At the r²SCAN level, a Cu2MgSiSeS3(001) slab in Cm, #8 (outermost layer half a plane of Cu, subsurface SeS, from the bulk band edges) shows a VBM depth below vacuum of 5.0 eV.